DFT results

We ran r2SCAN on Ti5Mn4 (P-3m1) and found that its ε2 at 3 eV excluding the intraband (Drude) term is 18 and its ε2 at 5 eV excluding the intraband (Drude) term is 8.6.

We ran r2SCAN on Pd₄Cu₃In (P4/mmm) and found that its ε2 at 3 eV excluding the intraband (Drude) term is 9.2 and its ε2 at 5 eV excluding the intraband (Drude) term is 5.4.

When Mg₃In₂Sn₄ (C2/m) is calculated with r2SCAN, the ε2 at 0.5 eV excluding the intraband (Drude) term is 165, the ε2 at 0.75 eV excluding the intraband (Drude) term is 127, the ε2 at 1 eV excluding the intraband (Drude) term is 89, the ε2 at 1.25 eV excluding the intraband (Drude) term is 59, the ε2 at 1.5 eV excluding the intraband (Drude) term is 46 and the ε2 at 2 eV excluding the intraband (Drude) term is 26.

When GeI₃Br₄ (Amm2) is calculated with r2SCAN+rVV10, the ε2 at 3 eV excluding the intraband (Drude) term is 9.8 and the ε2 at 5 eV excluding the intraband (Drude) term is 0.36.

We ran r2SCAN+U+rVV10 on Tl2CrBr4 (I4/mmm) and found that its ε2 at 3 eV excluding the intraband (Drude) term is 0.58 and its ε2 at 5 eV excluding the intraband (Drude) term is 5.7.

We ran r2SCAN on YScIr2 (Cmmm) and found that its ε2 at 0.5 eV excluding the intraband (Drude) term is 104, its ε2 at 0.75 eV excluding the intraband (Drude) term is 81, its ε2 at 1 eV excluding the intraband (Drude) term is 48, its ε2 at 1.25 eV excluding the intraband (Drude) term is 30, its ε2 at 1.5 eV excluding the intraband (Drude) term is 19 and its ε2 at 2 eV excluding the intraband (Drude) term is 9.1.

When Zr₅Sn (P6̄2m) is calculated with r2SCAN, the ε2 at 0.5 eV excluding the intraband (Drude) term is 48, the ε2 at 0.75 eV excluding the intraband (Drude) term is 50, the ε2 at 1 eV excluding the intraband (Drude) term is 48, the ε2 at 1.25 eV excluding the intraband (Drude) term is 40, the ε2 at 1.5 eV excluding the intraband (Drude) term is 31 and the ε2 at 2 eV excluding the intraband (Drude) term is 28.

When Zr₂Ni₂Cu₂GaAl (P4̄m2) is calculated with r2SCAN, the ε2 at 3 eV excluding the intraband (Drude) term is 16 and the ε2 at 5 eV excluding the intraband (Drude) term is 13.

When Sm₂Mn₃Cu₉P₇ (P6̄) is calculated with r2SCAN, the ε2 at 3 eV excluding the intraband (Drude) term is 15 and the ε2 at 5 eV excluding the intraband (Drude) term is 8.4.

We ran r2SCAN on Co2Pd2Pt (Immm) and found that its ε2 at 3 eV excluding the intraband (Drude) term is 13 and its ε2 at 5 eV excluding the intraband (Drude) term is 5.6.

We ran r2SCAN on BaPdZnIn₂ (P4/nmm) and found that its ε2 at 0.5 eV excluding the intraband (Drude) term is 86, its ε2 at 0.75 eV excluding the intraband (Drude) term is 47, its ε2 at 1 eV excluding the intraband (Drude) term is 36, its ε2 at 1.25 eV excluding the intraband (Drude) term is 29, its ε2 at 1.5 eV excluding the intraband (Drude) term is 24 and its ε2 at 2 eV excluding the intraband (Drude) term is 13.

When Mn₂CrGa (P4/mmm) is calculated with r2SCAN, the ε2 at 3 eV excluding the intraband (Drude) term is 14 and the ε2 at 5 eV excluding the intraband (Drude) term is 9.8.

We ran r2SCAN on Ca₆Mg₂P (Fm3̄m) and found that its ε2 at 3 eV excluding the intraband (Drude) term is 4.4 and its ε2 at 5 eV excluding the intraband (Drude) term is 3.3.

We ran r2SCAN on BaCuTe₂S₄ (I4̄2m) and found that its ε2 at 3 eV excluding the intraband (Drude) term is 5.3 and its ε2 at 5 eV excluding the intraband (Drude) term is 6.0.

When SrPd₂Bi₂ (P4/nmm) is calculated with r2SCAN+rVV10, the ε2 at 0.5 eV excluding the intraband (Drude) term is 96, the ε2 at 0.75 eV excluding the intraband (Drude) term is 43, the ε2 at 1 eV excluding the intraband (Drude) term is 26, the ε2 at 1.25 eV excluding the intraband (Drude) term is 23, the ε2 at 1.5 eV excluding the intraband (Drude) term is 15 and the ε2 at 2 eV excluding the intraband (Drude) term is 6.5.

We ran r2SCAN on MgRhAg (P3m1) and found that its ε2 at 0.5 eV excluding the intraband (Drude) term is 43, its ε2 at 0.75 eV excluding the intraband (Drude) term is 27, its ε2 at 1 eV excluding the intraband (Drude) term is 28, its ε2 at 1.25 eV excluding the intraband (Drude) term is 30, its ε2 at 1.5 eV excluding the intraband (Drude) term is 24 and its ε2 at 2 eV excluding the intraband (Drude) term is 18.

We ran r2SCAN on NbSi (P2₁2₁2₁) and found that its ε2 at 0.5 eV excluding the intraband (Drude) term is 57, its ε2 at 0.75 eV excluding the intraband (Drude) term is 46, its ε2 at 1 eV excluding the intraband (Drude) term is 40, its ε2 at 1.25 eV excluding the intraband (Drude) term is 35, its ε2 at 1.5 eV excluding the intraband (Drude) term is 31 and its ε2 at 2 eV excluding the intraband (Drude) term is 23.

When ScMg₂Ru (P4mm) is calculated with r2SCAN, the ε2 at 3 eV excluding the intraband (Drude) term is 13 and the ε2 at 5 eV excluding the intraband (Drude) term is 7.8.

We ran r2SCAN on ScZrSi (P4/nmm) and found that its ε2 at 3 eV excluding the intraband (Drude) term is 12 and its ε2 at 5 eV excluding the intraband (Drude) term is 7.7.

When Ti3Ru4Si (R-3m) is calculated with r2SCAN, the ε2 at 0.5 eV excluding the intraband (Drude) term is 0.62, the ε2 at 0.75 eV excluding the intraband (Drude) term is 0.22, the ε2 at 1 eV excluding the intraband (Drude) term is 4.8, the ε2 at 1.25 eV excluding the intraband (Drude) term is 14, the ε2 at 1.5 eV excluding the intraband (Drude) term is 25 and the ε2 at 2 eV excluding the intraband (Drude) term is 40.

When Y2ScIn2 (Immm) is calculated with r2SCAN, the ε2 at 3 eV excluding the intraband (Drude) term is 8.1 and the ε2 at 5 eV excluding the intraband (Drude) term is 9.5.

We ran r2SCAN on Ca3Pd2Ge7 (Cmmm) and found that its ε2 at 0.5 eV excluding the intraband (Drude) term is 62, its ε2 at 0.75 eV excluding the intraband (Drude) term is 48, its ε2 at 1 eV excluding the intraband (Drude) term is 36, its ε2 at 1.25 eV excluding the intraband (Drude) term is 31, its ε2 at 1.5 eV excluding the intraband (Drude) term is 25 and its ε2 at 2 eV excluding the intraband (Drude) term is 15.

We ran r2SCAN on Sc₂Pd₈As (P4/mmm) and found that its ε2 at 3 eV excluding the intraband (Drude) term is 14 and its ε2 at 5 eV excluding the intraband (Drude) term is 7.9.

We ran r2SCAN on Sr6Ag5Zn (Cmmm) and found that its ε2 at 0.5 eV excluding the intraband (Drude) term is 22, its ε2 at 0.75 eV excluding the intraband (Drude) term is 8.9, its ε2 at 1 eV excluding the intraband (Drude) term is 5.9, its ε2 at 1.25 eV excluding the intraband (Drude) term is 4.1, its ε2 at 1.5 eV excluding the intraband (Drude) term is 4.1 and its ε2 at 2 eV excluding the intraband (Drude) term is 6.4.

When Sc₂Ir₅ZnB₂ (P4/mbm) is calculated with r2SCAN, the ε2 at 3 eV excluding the intraband (Drude) term is 16 and the ε2 at 5 eV excluding the intraband (Drude) term is 13.

When LaPd2Ge2 (I4/mmm) is calculated with r2SCAN, the ε2 at 0.5 eV excluding the intraband (Drude) term is 43, the ε2 at 0.75 eV excluding the intraband (Drude) term is 31, the ε2 at 1 eV excluding the intraband (Drude) term is 20, the ε2 at 1.25 eV excluding the intraband (Drude) term is 13, the ε2 at 1.5 eV excluding the intraband (Drude) term is 12 and the ε2 at 2 eV excluding the intraband (Drude) term is 7.5.

When Sr₂LaSi₆ (P6/mmm) is calculated with r2SCAN, the ε2 at 3 eV excluding the intraband (Drude) term is 10 and the ε2 at 5 eV excluding the intraband (Drude) term is 8.7.

We ran r2SCAN on Sc₃PbB (Pm3̄m) and found that its ε2 at 3 eV excluding the intraband (Drude) term is 15 and its ε2 at 5 eV excluding the intraband (Drude) term is 5.9.

We ran r2SCAN on CaMg₂Zn₂In₂ (R3̄m) and found that its ε2 at 3 eV excluding the intraband (Drude) term is 14 and its ε2 at 5 eV excluding the intraband (Drude) term is 3.7.

When SrHfCu10 (Pmmm) is calculated with r2SCAN, the ε2 at 0.5 eV excluding the intraband (Drude) term is 105, the ε2 at 0.75 eV excluding the intraband (Drude) term is 70, the ε2 at 1 eV excluding the intraband (Drude) term is 36, the ε2 at 1.25 eV excluding the intraband (Drude) term is 19, the ε2 at 1.5 eV excluding the intraband (Drude) term is 14 and the ε2 at 2 eV excluding the intraband (Drude) term is 10.

When WRh6Pt2 (C2/m) is calculated with r2SCAN, the ε2 at 0.5 eV excluding the intraband (Drude) term is 222, the ε2 at 0.75 eV excluding the intraband (Drude) term is 134, the ε2 at 1 eV excluding the intraband (Drude) term is 92, the ε2 at 1.25 eV excluding the intraband (Drude) term is 65, the ε2 at 1.5 eV excluding the intraband (Drude) term is 53 and the ε2 at 2 eV excluding the intraband (Drude) term is 38.

When Gd4C2Br3 (Pnma) is calculated with r2SCAN, the ε2 at 3 eV excluding the intraband (Drude) term is 4.9 and the ε2 at 5 eV excluding the intraband (Drude) term is 4.3.